DFT results

Within SG4, Ga<sub>2</sub>Al<sub>16</sub>Rh<sub>15</sub>Ir<sub>3</sub> (C2/m) (well-separated dopants) is found to have a density of states within about 0.4 eV of the Fermi level of 0.356 states/eV per atom.
Within r2SCAN meta-GGA, FeGaGe (Fddd) is found to have a density of states within about 0.4 eV of the Fermi level of 0.423 states/eV per atom, a spin polarisation near the Fermi level of -14.18 % and a largest spin moment on one atom of 1.805 μB.
Within DFT (PBEsol), Ge substituting for Al in Y6Al2O (Fm-3m) (12.5% Ge) is found to have a density of states within about 0.4 eV of the Fermi level of 0.865 states/eV per atom.
Pb substituting for Sb (8-fold site) in USb2 (P4/nmm) (1 in 16) was studied in DFT (PBEsol), where its density of states within about 0.4 eV of the Fermi level equals 2.182 states/eV per atom, its net spin moment of the cell equals 0.000 μB and its largest spin moment on one atom equals 1.780 μB.
Fe substituting for Co in CoSn2 (I4/mcm) (1 in 8) was studied in DFT-LDA, where its density of states within about 0.4 eV of the Fermi level equals 0.671 states/eV per atom.
Within r2SCAN+rVV10, the Pb<sub>In</sub> defect in InNi<sub>2</sub>La (Pmma) (sublattice concentration 1/8) is found to have a density of states within about 0.4 eV of the Fermi level of 0.639 states/eV per atom.
The Ge<sub>C</sub> defect in Zr<sub>8</sub>C<sub>3</sub>N<sub>4</sub>O (R-3m) (sublattice concentration 1/6) was studied in r2SCAN+D3(BJ)-ATM, where its density of states within about 0.4 eV of the Fermi level equals 0.276 states/eV per atom.
Within r2SCAN+rVV10, Cu substituting for Pd (site 2 of 2) in TiPd3 (I4/mmm) (1 in 24) is found to have a density of states within about 0.4 eV of the Fermi level of 0.518 states/eV per atom.
HgRh<sub>3</sub>PdLa (R3m) was studied in LDA (VWN), where its density of states within about 0.4 eV of the Fermi level equals 1.206 states/eV per atom.
The Mo<sub>Hf</sub> defect in Al<sub>2</sub>Cu<sub>4</sub>HfCa (P-6m2) (sublattice concentration 1/4) was studied in DFT (PBEsol), where its density of states within about 0.4 eV of the Fermi level equals 0.426 states/eV per atom.
The Va<sub>Au</sub><sup>0</sup> defect (next to 8 Au, 1 Ba and 5 Pd) in Au<sub>7</sub>Pd<sub>5</sub>Ba (C2) (periodic cell with 26 atoms) was studied in DFT (PBEsol), where its density of states within about 0.4 eV of the Fermi level equals 0.525 states/eV per atom.
Within DFT (PBEsol), the Ta<sub>V</sub> defect in WV<sub>4</sub>Ti (F-43m) (sublattice concentration 1/16) is found to have a density of states within about 0.4 eV of the Fermi level of 1.251 states/eV per atom.
Within r2SCAN meta-GGA, Mn3CrPt12 (Im-3m) is found to have a density of states within about 0.4 eV of the Fermi level of 0.848 states/eV per atom, a spin polarisation near the Fermi level of 30.84 %, a shear modulus (Hill average) of 94.47 GPa, a Young's modulus (Hill average) of 249.1 GPa, a highest zone-centre vibration of the computed cell of 214.4 cm⁻¹ and a largest spin moment on one atom of 4.171 μB.
The Va<sub>Sn</sub><sup>0</sup> defect (site 1 of 2) in HgSn<sub>2</sub>MgSe<sub>4</sub> (P2/m) (periodic cell with 32 atoms) was studied in DFT (PBEsol), where its density of states within about 0.4 eV of the Fermi level equals 0.201 states/eV per atom.
Within DFT (PBEsol), PdTi<sub>5</sub>Sb<sub>2</sub> (C2/c) is found to have a density of states within about 0.4 eV of the Fermi level of 1.203 states/eV per atom.
Al<sub>2</sub>GaN<sub>2</sub>As (P1) was studied in HSE06 hybrid DFT, where its density of states within about 0.4 eV of the Fermi level equals 0.032 states/eV per atom.